Relaxed structures from a DFT study of these cases:
- C on O's site with added H near the interface of amorphous Al2O3 on amorphous InGaZnO4
- C on O's site near the interface of amorphous Al2O3 on amorphous InGaZnO4

They can include metastable forms and reference structures, such as a clean host or a free molecule. Learned potentials proposed many of the starting structures, and made any amorphous part.

A periodic cell (Al52CGa20HIn20O157Zn20, charge +1), relaxed in r2SCAN:
271
Lattice="11 0 0 0 11 0 0 0 25.6374" pbc="T T T"
O 7.576 9.454 0.229
O 0.285 9.898 0.246
Ga 8.309 3.72 0.304
In 2.582 3.919 0.493
Zn 6.936 0.225 0.635
Zn 3.558 0.506 0.672
O 5.728 7.165 0.672
In 9.419 9.058 1.036
Ga 5.71 5.278 1.058
O 8.998 5.275 1.12
In 10.965 6.115 1.149
In 3.595 7.483 1.056
O 1.403 7.695 1.129
O 5.849 3.195 1.172
O 3.856 5.354 1.33
O 3.107 2.167 1.649
O 9.085 2.61 1.597
Zn 10.98 2.872 1.618
O 3.363 9.791 1.608
O 0.44 0.957 1.745
Zn 1.488 9.617 1.82
O 0.956 4.425 2.167
O 5.845 0.232 2.342
Ga 5.806 2.062 2.547
O 9.66 7.508 2.525
O 8.836 10.556 2.469
O 6.431 5.499 2.852
Zn 8.504 5.754 2.983
Ga 10.405 0.272 3.079
O 4.343 7.66 3.059
Ga 2.844 1.967 3.431
Zn 8.854 2.829 3.488
O 0.433 9.698 3.481
In 4.3 9.836 3.493
O 1.084 6.671 3.672
O 7.169 2.038 3.806
O 4.609 2.633 3.885
Zn 5.014 4.629 3.904
Ga 1.362 4.836 3.942
Ga 10.777 7.945 3.929
In 7.408 10.855 4.083
O 2.941 0.331 4.22
Zn 2.912 7.06 4.195
In 6.102 7.264 4.22
O 9.451 4.461 4.265
O 1.675 2.978 4.391
O 6.07 9.315 4.439
O 10.143 1.429 4.49
O 3.255 5.141 4.55
O 7.98 6.778 4.984
Zn 1.608 10.116 5.029
O 2.961 8.763 5.073
Ga 5.744 2.347 5.447
O 6.271 4.132 5.488
O 8.768 10.043 5.502
Zn 0.079 2.986 5.619
O 10.701 8.107 5.729
O 6.548 0.795 5.871
O 0.89 4.909 5.878
In 8.425 4.883 6.011
O 5.115 6.784 6.064
In 2.779 3.985 6.32
In 9.796 0.55 6.471
In 8.721 8.168 6.524
O 4.161 2.35 6.598
Zn 0.375 6.55 6.715
O 0.872 10.729 6.733
O 9.613 2.718 6.94
In 3.894 8.235 6.86
Zn 2.714 0.88 6.996
Zn 5.721 5.253 7.056
O 1.47 2.517 7.161
O 4.145 10.347 7.177
O 9.509 6.243 7.354
O 1.779 7.681 7.616
In 6.459 10.741 7.589
O 7.102 8.705 7.743
O 7.382 4.569 7.879
Ga 0.868 9.3 7.936
O 4.088 4.577 7.977
O 8.489 0.423 8.12
Ga 4.441 2.543 8.522
In 8.084 2.587 8.529
O 6.131 1.842 8.591
O 10.181 9.048 8.64
In 0.296 3.034 8.822
O 3.319 1.072 9.019
Zn 8.715 5.508 9.027
O 4.241 8.243 8.95
Ga 3.935 10.172 9.055
O 2.041 9.718 9.404
O 0.019 1.073 9.467
O 9.502 3.787 9.627
Zn 2.291 7.581 9.604
In 6.402 8.147 9.623
O 5.739 10.373 9.608
Ga 4.278 5.126 9.758
O 1.782 3.884 10.006
In 9.404 10.935 9.988
Zn 1.706 0.507 10.114
O 5.759 6.147 10.132
O 8.405 7.023 10.187
Ga 10.045 7.907 10.152
O 4.474 3.332 10.271
O 0.534 6.893 10.362
Zn 6.173 1.102 10.533
O 8.09 1.509 10.533
O 3.207 6.281 10.757
Ga 2.927 2.966 11.268
O 9.72 9.365 11.292
H 3.104 8.706 11.352
In 1.205 5.276 11.601
O 2.205 1.352 11.738
Ga 4.772 6.998 11.708
O 5.966 8.501 11.661
In 9.185 2.786 11.784
Zn 7.713 6.233 11.974
O 5.272 1.124 12.195
O 0.038 3.551 12.253
O 8.179 4.472 12.416
C 3.349 8.999 12.376
O 2.934 4.261 12.546
Zn 4.844 10.263 12.534
O 10.092 1.024 12.7
Ga 0.87 1.405 13.019
O 5.902 6.253 12.959
O 3.746 7.763 13.134
Ga 9.604 8.963 13.104
O 8.255 7.717 13.232
O 0.349 8.3 13.443
Ga 1.848 9.415 13.405
Zn 4.452 4.83 13.503
O 0.422 5.642 13.533
Ga 6.473 8.131 13.646
Ga 5.976 1.927 13.659
O 7.825 2.123 13.741
O 5.9 3.713 14
O 6.179 9.978 14.046
Al 0.042 4.019 14.088
Al 7.733 4.04 14.079
O 1.227 10.943 14.13
O 1.046 2.597 14.339
Al 0.521 6.973 14.605
O 9.419 9.94 14.615
In 9.326 1.036 14.808
O 9.421 3.785 14.845
O 7.455 5.539 15.11
O 2.881 9.215 15.084
O 5.308 1.374 15.338
O 4.11 5.752 15.267
Al 3.651 7.595 15.276
O 5.685 7.619 15.364
O 1.993 6.766 15.472
Al 6.171 10.83 15.607
O 10.174 7.22 15.674
O 3.093 3.438 15.829
Al 1.873 10.479 15.795
Al 5.799 5.747 15.852
O 0.662 4.321 16.033
Al 2.456 5.089 16.026
Al 1.423 2.567 16.088
Al 8.604 6.489 16.116
Al 9.778 8.975 16.065
O 7.785 0.287 16.21
O 2.277 1.056 16.346
Al 4.605 2.732 16.381
O 8.171 8.244 16.433
O 10.54 1.89 16.453
O 0.369 9.702 16.459
Al 9.778 3.565 16.674
O 5.707 4.119 16.754
O 5.487 9.764 16.828
Al 6.49 8.237 16.971
O 8.039 2.803 17.22
O 8.917 5.135 17.235
O 3.865 7.693 17.272
O 6.641 6.383 17.414
Al 7.244 4.328 17.618
O 2.665 10.172 17.685
Al 7.863 1.14 17.757
O 2.461 5.274 17.799
O 4.304 1.95 17.929
Al 4.136 9.325 17.858
O 1.526 2.62 18.068
Al 2.629 1.1 18.166
Al 0.918 9.589 18.156
Al 2.704 6.899 18.362
O 10.3 3.516 18.494
Al 1.141 4.337 18.638
O 1.337 7.95 18.595
O 6.473 0.533 18.669
O 9.299 0.827 18.748
Al 10.87 1.806 18.662
O 10.163 9.101 18.67
O 6.707 8.5 18.752
O 0.851 0.234 18.862
O 0.095 5.753 18.937
Al 9.431 5.037 19.225
Al 7.183 6.786 19.175
O 7.441 4.719 19.343
Al 10.655 7.441 19.326
O 8.915 6.823 19.369
Al 5.113 1.52 19.475
O 4.514 9.354 19.64
Al 9.443 10.339 19.694
Al 6.356 9.981 19.805
O 3.326 0.905 19.891
O 3.462 6.737 19.945
O 1.896 4.252 20.332
O 5.941 6.387 20.383
O 0.431 1.941 20.468
O 5.975 2.796 20.472
O 7.959 10.196 20.539
Al 0.944 0.222 20.747
Al 4.835 7.77 20.743
Al 6.15 4.616 20.791
O 5.541 0.352 20.896
O 2.037 9.771 20.862
O 9.761 4.689 20.955
O 0.077 7.48 21.05
Al 3.734 10.484 20.951
Al 2.954 5.48 21.068
O 10.406 10.417 21.124
Al 1.316 3.015 21.472
O 6.176 8.783 21.482
O 4.377 4.577 21.652
Al 6.59 1.647 21.82
Al 0.051 5.77 21.822
Al 1.649 8.174 21.785
O 3.599 8.235 22.011
O 1.822 6.282 22.157
Al 7.578 9.605 22.153
O 8.259 2.324 22.254
O 7.182 4.837 22.311
Al 8.861 4.171 22.393
O 2.698 2.451 22.501
O 0.988 0.479 22.563
O 0.462 3.986 22.639
O 3.853 10.919 22.77
Al 4.146 3.364 22.918
Al 10.597 10.241 22.895
O 6.984 0.094 23.027
O 9.051 9.066 23.007
O 5.609 2.386 23.136
O 9.787 5.912 23.112
Al 2.467 0.855 23.317
O 0.764 8.862 23.289
O 5.026 6.43 23.644
Al 4.146 7.901 23.63
Al 6.581 5.745 23.712
Al 5.34 10.813 23.736
Al 9.282 7.445 23.759
Al 8.698 1.697 23.868
O 9.99 0.513 24.216
O 9.321 3.515 24.207
O 7.585 7.146 24.198
Al 0.106 3.928 24.325
O 5.358 9.111 24.262
O 4.064 3.464 24.691
O 2.834 8.041 24.768
O 2.154 0.521 24.979
Al 5.713 2.625 25.017
Al 1.051 8.381 25.011
O 6.707 4.591 25.105
O 5.197 0.791 25.231
O 7.501 1.936 25.18
O 1.012 5.134 25.214
O 10.275 7.642 25.229
Al 6.56 8.2 25.198
O 0.597 2.566 25.341
Al 0.448 0.732 25.503

A periodic cell (Al52CGa20HIn20O157Zn20, charge +2, net moment 1 μB), relaxed in r2SCAN:
271
Lattice="11 0 0 0 11 0 0 0 25.6374" pbc="T T T"
O 7.554 9.451 0.249
Ga 8.304 3.718 0.319
O 0.276 9.891 0.26
In 2.577 3.916 0.52
Zn 6.944 0.232 0.679
Zn 3.561 0.511 0.692
O 5.663 7.179 0.681
In 9.401 9.056 1.044
Ga 5.699 5.285 1.066
O 8.951 5.301 1.098
In 3.548 7.454 1.143
O 5.855 3.216 1.176
In 10.931 6.099 1.16
O 1.377 7.685 1.18
O 3.846 5.33 1.393
O 9.114 2.635 1.617
O 3.1 2.156 1.689
Zn 0.017 2.877 1.665
O 3.315 9.859 1.723
O 0.436 0.945 1.769
Zn 1.444 9.61 1.85
O 0.943 4.469 2.226
O 5.851 0.278 2.391
O 9.664 7.503 2.527
O 8.8 10.574 2.458
Ga 5.805 2.113 2.569
O 6.381 5.564 2.854
Zn 8.426 5.795 2.947
Ga 10.366 0.274 3.085
O 4.232 7.672 3.165
Ga 2.876 2.011 3.475
Zn 8.898 2.895 3.507
O 0.403 9.696 3.524
In 4.238 9.845 3.583
O 7.178 2.143 3.821
O 4.619 2.676 3.91
Zn 4.929 4.701 3.915
O 1.091 6.68 3.863
Ga 1.351 4.834 4.036
Ga 10.734 7.925 3.965
In 7.359 10.902 4.09
O 9.403 4.575 4.243
In 6.02 7.303 4.295
O 1.63 2.968 4.367
O 2.955 0.424 4.462
O 10.109 1.437 4.495
Zn 2.904 7.092 4.469
O 6.004 9.377 4.51
O 3.198 5.138 4.693
O 7.918 6.885 4.983
Zn 1.497 10.06 5.115
O 2.982 8.859 5.272
Ga 5.904 2.51 5.437
O 6.212 4.338 5.448
O 8.72 10.018 5.439
Zn 0.245 2.78 5.686
O 10.629 8.072 5.767
O 6.668 0.921 5.918
In 8.321 4.981 5.947
O 0.874 4.794 6.059
O 5.013 6.872 6.146
In 9.743 0.49 6.436
Zn 3.221 0.893 6.41
In 8.64 8.21 6.547
O 4.352 2.469 6.625
In 2.826 4.066 6.572
Zn 0.227 6.485 6.7
O 0.675 10.641 6.737
O 9.798 2.683 7.011
In 3.935 8.345 7.084
O 1.703 2.291 7.224
Zn 5.705 5.427 7.279
O 9.347 6.297 7.415
O 4.264 10.523 7.388
O 1.756 7.615 7.64
In 6.485 10.823 7.644
O 7.394 4.356 7.725
O 7.055 8.816 7.783
Ga 0.905 9.262 7.988
O 8.579 0.413 8.161
O 4.126 4.562 8.16
In 8.142 2.541 8.521
O 6.214 1.761 8.612
Ga 4.657 2.75 8.559
In 0.069 3.395 8.642
O 10.236 9.069 8.749
Zn 1.721 1.095 8.866
Zn 8.294 5.591 9.037
O 2.043 10.195 9.124
O 6.083 6.177 9.208
O 4.232 8.412 9.161
Zn 1.926 6.584 9.261
Ga 3.926 10.302 9.289
O 1.509 4.598 9.373
O 3.561 1.482 9.556
O 0.036 1.508 9.653
O 9.287 3.923 9.676
In 6.349 8.229 9.685
O 5.766 10.408 9.858
In 9.661 10.995 9.981
Ga 4.842 5.229 10.187
Ga 10.03 7.895 10.22
O 5.057 3.422 10.349
O 8.306 7.162 10.277
Zn 6.335 1.15 10.568
O 8.207 1.451 10.579
O 0.451 6.848 10.562
O 3.279 6.239 10.669
Ga 3.74 2.371 11.318
O 9.809 9.416 11.323
H 2.151 9.976 11.28
In 1.343 5.027 11.5
In 9.246 2.859 11.68
C 2.872 10.597 11.845
O 2.414 0.901 11.896
Ga 4.272 7.251 11.9
O 5.503 5.853 11.993
Zn 7.624 6.276 11.987
O 5.63 8.553 11.954
O 5.181 1.375 12.181
O 0.099 3.498 12.215
O 3.042 3.802 12.232
O 8.223 4.543 12.393
Zn 4.788 10.359 12.451
O 10.112 1.038 12.745
Ga 0.9 1.237 13.052
O 8.183 7.849 13.142
Ga 9.741 8.973 13.09
Zn 4.353 4.695 13.337
O 3.239 7.655 13.309
O 0.482 8.258 13.405
O 0.807 5.499 13.539
Ga 2.14 9.198 13.465
Ga 5.978 2.022 13.733
O 7.807 2.156 13.73
Ga 6.568 8.494 13.707
O 5.923 3.827 13.986
Al 0.136 3.947 14.046
Al 7.797 4.058 14.027
O 6.119 10.27 14
O 1.344 10.758 14.095
O 1.119 2.502 14.301
Al 0.626 6.894 14.535
O 9.453 9.923 14.598
In 9.305 1.039 14.787
O 9.479 3.798 14.779
O 7.469 5.595 14.972
O 4.127 5.726 15.136
O 3.08 9.26 15.145
O 5.708 7.65 15.18
Al 3.651 7.546 15.289
O 5.28 1.464 15.374
O 10.181 7.169 15.495
O 1.985 6.79 15.613
Al 5.821 5.697 15.744
Al 6.13 10.934 15.669
O 3.089 3.438 15.815
Al 1.929 10.433 15.81
O 0.673 4.27 16.004
Al 2.43 5.073 16.03
Al 8.62 6.474 16.036
Al 9.851 8.92 16.005
Al 1.428 2.522 16.078
O 7.778 0.301 16.191
O 2.291 1.024 16.351
O 10.545 1.875 16.396
Al 4.58 2.776 16.436
O 8.22 8.233 16.372
O 0.428 9.631 16.449
Al 9.813 3.559 16.634
O 5.728 4.131 16.725
O 5.506 9.735 16.782
Al 6.538 8.232 16.931
O 8.914 5.118 17.15
O 8.054 2.784 17.186
O 6.652 6.403 17.305
O 3.934 7.64 17.26
Al 7.27 4.306 17.589
O 2.697 10.139 17.694
Al 7.883 1.131 17.759
O 2.49 5.231 17.804
Al 4.171 9.285 17.851
O 4.295 1.967 17.958
O 1.523 2.599 18.061
Al 2.628 1.074 18.186
Al 0.947 9.56 18.169
Al 2.737 6.865 18.353
O 10.294 3.498 18.471
O 6.471 0.519 18.64
O 1.369 7.917 18.588
O 9.318 0.805 18.74
Al 10.879 1.796 18.687
Al 1.159 4.314 18.653
O 6.739 8.493 18.708
O 10.2 9.084 18.678
O 0.875 0.221 18.854
O 0.102 5.728 18.904
Al 7.192 6.77 19.131
Al 9.443 5.02 19.224
O 7.45 4.723 19.298
O 8.928 6.804 19.323
Al 10.677 7.416 19.317
Al 5.123 1.507 19.49
O 4.535 9.326 19.633
Al 9.461 10.315 19.697
Al 6.369 9.956 19.802
O 3.335 0.881 19.899
O 3.466 6.72 19.954
O 1.892 4.239 20.346
O 5.948 6.374 20.342
O 0.441 1.928 20.471
O 5.997 2.788 20.472
O 7.97 10.184 20.533
Al 0.962 0.205 20.755
Al 6.151 4.61 20.79
Al 4.842 7.747 20.761
O 5.558 0.337 20.886
O 2.046 9.75 20.857
O 9.767 4.682 20.953
O 0.09 7.456 21.041
Al 3.747 10.459 20.961
Al 2.955 5.468 21.082
O 10.419 10.407 21.128
Al 1.311 3.003 21.493
O 6.194 8.763 21.465
O 4.383 4.564 21.652
Al 6.598 1.641 21.837
Al 0.052 5.763 21.84
Al 1.653 8.161 21.793
O 3.604 8.232 22.027
O 1.827 6.271 22.176
Al 7.582 9.601 22.155
O 8.264 2.325 22.272
O 7.185 4.844 22.302
Al 8.866 4.178 22.404
O 2.697 2.449 22.517
O 1.003 0.469 22.565
O 0.452 3.978 22.655
O 3.864 10.921 22.773
Al 4.146 3.364 22.936
Al 10.605 10.234 22.905
O 6.978 0.086 23.027
O 9.053 9.062 23.013
O 5.608 2.384 23.147
O 9.77 5.913 23.108
Al 2.475 0.848 23.332
O 0.772 8.851 23.3
O 5.017 6.425 23.628
Al 6.574 5.744 23.711
Al 4.129 7.893 23.663
Al 9.267 7.441 23.776
Al 5.343 10.813 23.758
Al 8.712 1.705 23.888
O 10.004 0.516 24.224
O 9.329 3.514 24.224
O 7.569 7.147 24.219
Al 0.112 3.913 24.348
O 5.347 9.109 24.267
O 4.057 3.461 24.709
O 2.83 8.033 24.825
O 2.159 0.508 24.994
Al 5.718 2.633 25.028
Al 1.043 8.372 25.032
O 6.691 4.589 25.097
O 7.508 1.938 25.199
O 1.005 5.128 25.237
O 10.27 7.637 25.239
Al 6.534 8.2 25.219
O 5.202 0.792 25.255
O 0.616 2.563 25.372
Al 0.452 0.727 25.525

A periodic cell (Al52CGa20HIn20O157Zn20, charge +1, net moment 2 μB), relaxed in r2SCAN:
271
Lattice="11 0 0 0 11 0 0 0 25.6374" pbc="T T T"
O 7.568 9.49 0.222
O 0.273 9.924 0.239
Ga 8.297 3.761 0.313
In 2.571 3.958 0.496
Zn 6.95 0.263 0.685
Zn 3.549 0.549 0.682
O 5.7 7.195 0.655
In 9.406 9.097 1.044
Ga 5.691 5.309 1.07
O 8.969 5.334 1.099
In 3.577 7.522 1.075
O 1.39 7.728 1.139
O 5.846 3.24 1.169
In 10.947 6.151 1.171
O 3.837 5.393 1.326
O 3.088 2.21 1.647
O 9.085 2.667 1.604
Zn 10.988 2.904 1.638
O 3.334 9.831 1.61
O 0.411 0.979 1.742
Zn 1.458 9.653 1.835
O 0.933 4.479 2.179
O 5.819 0.294 2.359
O 8.778 10.617 2.448
O 9.63 7.557 2.532
Ga 5.78 2.129 2.563
O 6.393 5.566 2.858
Zn 8.447 5.821 2.953
Ga 10.351 0.32 3.072
O 4.299 7.711 3.083
Ga 2.838 2.038 3.44
Zn 8.845 2.894 3.498
O 0.378 9.741 3.483
In 4.264 9.895 3.496
O 1.025 6.717 3.709
O 7.146 2.117 3.811
O 4.588 2.707 3.885
Zn 4.971 4.716 3.953
Ga 1.325 4.875 3.973
Ga 10.718 7.994 3.966
In 7.365 10.934 4.112
O 2.92 0.393 4.213
Zn 2.854 7.125 4.228
O 9.364 4.558 4.258
In 6.042 7.333 4.266
O 1.619 3.014 4.359
O 10.09 1.478 4.478
O 6.013 9.4 4.482
O 3.193 5.202 4.571
O 7.934 6.899 4.984
Zn 1.573 10.204 5.005
O 2.92 8.838 5.093
Ga 5.736 2.454 5.473
O 6.171 4.266 5.516
O 8.742 10.071 5.472
Zn 0.116 2.962 5.649
O 10.647 8.145 5.772
O 6.621 0.936 5.931
O 0.844 4.913 5.906
In 8.275 4.989 5.956
O 5.065 6.829 6.101
In 2.793 4.084 6.397
In 9.754 0.561 6.464
O 4.16 2.38 6.573
In 8.652 8.24 6.569
Zn 0.256 6.535 6.711
O 0.805 10.764 6.697
In 3.879 8.307 6.865
Zn 2.747 0.963 6.978
O 9.714 2.652 7.021
O 1.5 2.545 7.167
O 4.173 10.421 7.194
Zn 5.653 5.393 7.332
O 9.382 6.307 7.383
O 1.728 7.669 7.57
In 6.388 10.823 7.619
O 7.411 4.423 7.788
O 7.022 8.805 7.767
Ga 0.796 9.29 7.843
O 8.441 0.415 8.134
O 4.009 4.532 8.073
In 8.078 2.552 8.518
Ga 4.416 2.702 8.532
O 6.072 1.861 8.648
O 10.115 9.048 8.611
In 0.211 3.088 8.759
O 3.324 1.172 9.04
Zn 8.502 5.522 9.018
O 4.145 8.344 8.981
Ga 3.876 10.269 9.062
O 5.937 6.121 9.25
O 1.948 9.831 9.246
O 10.901 1.172 9.533
Zn 2.273 7.466 9.464
In 6.254 8.156 9.606
O 9.415 3.825 9.651
O 5.678 10.364 9.753
Zn 1.628 0.61 9.995
O 1.667 3.913 9.993
In 9.364 10.914 9.98
Ga 9.994 7.893 10.11
Ga 4.691 5.225 10.245
O 8.313 7.078 10.221
O 4.513 3.372 10.378
O 0.506 6.913 10.351
Zn 6.105 1.215 10.543
O 8.055 1.481 10.581
O 3.245 6.391 10.732
H 2.723 9.533 10.92
Ga 2.843 3.011 11.181
O 9.789 9.355 11.289
In 1.134 5.301 11.594
O 2.164 1.38 11.664
In 9.193 2.808 11.723
Zn 7.584 6.248 11.948
C 3.273 9.627 11.853
O 5.472 5.798 11.999
Ga 4.303 7.271 12.034
O 5.781 8.461 12.008
O 5.256 1.191 12.249
O 10.963 3.628 12.266
O 8.142 4.509 12.397
O 2.809 4.249 12.521
Zn 5.019 10.32 12.515
O 10.124 1.024 12.751
Ga 0.94 1.251 13.031
Ga 9.783 8.953 13.09
O 8.275 7.763 13.17
Zn 4.349 4.743 13.453
O 3.254 7.41 13.488
O 0.515 8.265 13.463
Ga 2.225 9.118 13.464
O 0.521 5.611 13.62
Ga 5.97 1.996 13.707
O 7.812 2.158 13.756
Ga 6.697 8.411 13.818
O 5.896 3.798 14.039
O 1.486 10.767 14
Al 0.063 3.974 14.065
Al 7.771 4.05 14.059
O 6.256 10.175 14.092
O 1.009 2.499 14.333
O 9.466 9.921 14.592
Al 0.596 6.947 14.673
In 9.335 1.053 14.79
O 9.438 3.784 14.848
O 7.466 5.587 15.02
O 5.714 7.605 15.234
O 3.091 9.219 15.167
O 4.132 5.692 15.307
O 5.33 1.433 15.39
Al 3.651 7.5 15.356
O 1.976 6.761 15.706
O 10.18 7.226 15.656
Al 1.948 10.445 15.746
Al 6.197 10.921 15.708
O 3.089 3.405 15.824
Al 5.832 5.679 15.823
Al 1.414 2.521 16.084
O 0.675 4.268 16.056
Al 2.45 5.043 16.082
Al 8.606 6.489 16.092
Al 9.812 8.978 16.067
O 7.843 0.288 16.235
O 2.277 1.02 16.34
O 8.157 8.263 16.341
Al 4.6 2.749 16.426
O 0.439 9.677 16.408
O 10.545 1.868 16.468
Al 9.813 3.56 16.67
O 5.745 4.101 16.78
O 5.511 9.742 16.808
Al 6.5 8.22 16.957
O 8.069 2.784 17.238
O 8.914 5.121 17.197
O 3.954 7.649 17.303
O 6.668 6.394 17.354
Al 7.278 4.291 17.639
O 2.707 10.154 17.695
Al 7.901 1.133 17.79
O 4.298 1.943 17.949
O 2.516 5.214 17.852
Al 4.171 9.303 17.865
O 1.537 2.595 18.072
Al 0.96 9.581 18.123
Al 2.632 1.07 18.176
Al 2.728 6.869 18.36
O 10.31 3.509 18.499
O 6.479 0.521 18.648
O 1.368 7.941 18.57
O 10.18 9.094 18.6
Al 10.884 1.794 18.663
Al 1.157 4.309 18.658
O 6.741 8.493 18.727
O 0.872 0.218 18.847
O 9.324 0.812 18.773
O 0.114 5.744 18.893
Al 9.455 5.038 19.223
Al 7.2 6.777 19.158
O 7.461 4.734 19.339
O 8.938 6.825 19.324
Al 10.687 7.431 19.29
Al 5.119 1.507 19.488
O 4.542 9.34 19.64
Al 9.468 10.305 19.684
Al 6.374 9.963 19.808
O 3.335 0.884 19.903
O 3.456 6.739 19.964
O 1.877 4.252 20.357
O 5.942 6.383 20.351
O 0.443 1.929 20.462
O 5.99 2.796 20.464
O 7.981 10.18 20.53
Al 0.967 0.211 20.739
Al 6.147 4.618 20.797
Al 4.843 7.76 20.757
O 5.563 0.345 20.889
O 2.05 9.761 20.852
O 9.77 4.708 20.952
O 0.1 7.473 21.015
Al 3.747 10.461 20.966
Al 2.949 5.478 21.082
O 10.435 10.387 21.107
Al 1.298 3.008 21.492
O 6.199 8.773 21.468
O 4.379 4.572 21.643
Al 6.599 1.654 21.83
Al 0.057 5.783 21.83
Al 1.654 8.179 21.784
O 3.61 8.268 22.011
O 1.828 6.292 22.174
Al 7.583 9.615 22.156
O 8.263 2.344 22.259
O 7.184 4.859 22.305
Al 8.865 4.197 22.398
O 2.692 2.462 22.508
O 0.999 0.479 22.55
O 0.445 3.993 22.649
O 3.863 10.938 22.772
Al 4.143 3.372 22.925
Al 10.602 10.251 22.891
O 6.981 0.105 23.02
O 9.057 9.084 23.007
O 5.608 2.397 23.135
O 9.781 5.941 23.102
Al 2.469 0.864 23.32
O 0.762 8.866 23.283
O 5.021 6.45 23.595
Al 4.143 7.922 23.638
Al 6.575 5.769 23.709
Al 9.277 7.466 23.771
Al 5.345 10.839 23.756
Al 8.705 1.732 23.881
O 9.997 0.542 24.201
O 9.313 3.548 24.211
O 7.576 7.173 24.196
Al 0.098 3.954 24.341
O 5.357 9.132 24.257
O 4.06 3.488 24.691
O 2.828 8.06 24.772
O 2.147 0.543 24.98
Al 5.713 2.653 25.024
Al 1.043 8.401 25.017
O 6.694 4.619 25.096
O 5.197 0.82 25.244
O 7.501 1.962 25.187
O 0.995 5.168 25.22
O 10.267 7.669 25.236
Al 6.556 8.231 25.203
O 0.591 2.593 25.348
Al 0.441 0.759 25.507
